Calculated properties

zinc-doped GaAs with a dopant concentration of 10^18.45 cm⁻³, annealed at 550 °C after growth at 720 °C, an anion share of 0.6 and a hydrogen partial pressure of 10^−1 bar; our DFT code (r²SCAN); log10 hole carrier concentration (cm-3): 18.45; compensating charge density (log10 of the value in cm⁻³): 12.12; supersaturation (μ − μ_sat): -0.919 eV
ZnTe, doped with 10^19.86 cm⁻³ P, grown at 1000 °C with anion share 0.5 and 10^0 bar of hydrogen; our DFT code (r²SCAN); log10 hole carrier concentration (cm-3): 19.86; compensating charge density (log10 of the value in cm⁻³): 14.1; log10 dopant solubility [cm^-3]: 20.16; supersaturation (μ − μ_sat): -0.171 eV
gallium-doped germanium with a dopant concentration of 10^18.8 cm⁻³, grown at 900 °C under a hydrogen partial pressure of 10^−2.5 bar; VASP (PBEsol); log10 hole carrier concentration (cm-3): 18.99; acceptor ionization energy E_A: 0.00790 eV; supersaturation (μ − μ_sat): -1.10 eV
as-grown diamond (C) with 10^19 cm⁻³ B doping (growth temperature 1100 °C); VASP (PBEsol with hybrid band edges); log10 hole carrier concentration (cm-3): 16.64; log10 dopant solubility [cm^-3]: 18.23; supersaturation (μ − μ_sat): 0.348 eV
GaAs containing 10^18.5 Mg atoms/cm³, grown at 800 °C and anion richness 0.9 (0 = anion-poor, 1 = anion-rich); VASP (PBEsol with hybrid band edges); log10 hole carrier concentration (cm-3): 18.48; acceptor ionization energy E_A: 0.0203 eV; compensating charge density (log10 of the value in cm⁻³): 17.03; log10 dopant solubility [cm^-3]: 18.85; supersaturation (μ − μ_sat): -0.150 eV
WS2 containing 10^20.67 Nb atoms/cm³, grown at 1100 °C and anion richness 0.9 (0 = anion-poor, 1 = anion-rich); our DFT code (r²SCAN); log10 hole carrier concentration (cm-3): 20.67; acceptor ionization energy E_A: 0.110 eV; supersaturation (μ − μ_sat): -0.155 eV
CuGaO2, doped with 10^19.7 cm⁻³ Mg, grown at 650 °C with anion share 0.55 and copper share 1; our DFT code (r²SCAN); log10 hole carrier concentration (cm-3): 19.01; compensating charge density (log10 of the value in cm⁻³): 12.05; supersaturation (μ − μ_sat): -0.682 eV
silicon (dopant: gallium, concentration: 10^19.43 atoms/cm³, growth temperature: 1100 °C); our DFT code (r²SCAN); log10 hole carrier concentration (cm-3): 19.43; log10 dopant solubility [cm^-3]: 20.39; supersaturation (μ − μ_sat): -0.422 eV
10^19.6 cm⁻³ Al-doped 4H-SiC from growth at 1700 °C and anion share 0.8; HSE06 defect energies in mass action; log10 hole carrier concentration (cm-3): 18.42; log10 dopant solubility [cm^-3]: 19.61; supersaturation (μ − μ_sat): -0.00362 eV
SnS, doped with 10^19.63 cm⁻³ Na, grown at 450 °C with anion share 1; HSE (33% exact exchange) defect energies in mass action; log10 hole carrier concentration (cm-3): 19.63; compensating charge density (log10 of the value in cm⁻³): 15.37; supersaturation (μ − μ_sat): 0.00250 eV
GaSb containing 10^15.6 Cd atoms/cm³, grown at 400 °C and anion richness 0 (0 = anion-poor, 1 = anion-rich); VASP (PBEsol with hybrid band edges); log10 hole carrier concentration (cm-3): 17.93; acceptor ionization energy E_A: 0.0118 eV; compensating charge density (log10 of the value in cm⁻³): 13.44; supersaturation (μ − μ_sat): -0.504 eV
ZnTe with 45% CdTe, doped with 10^20.3 cm⁻³ P and 10^19.5 cm⁻³ S, grown at 1000 °C with anion share 0.85; our DFT code (r²SCAN); log10 hole carrier concentration (cm-3): 20.30; compensating charge density (log10 of the value in cm⁻³): 17.17; log10 dopant solubility [cm^-3]: 19.33; supersaturation (μ − μ_sat): 0.497 eV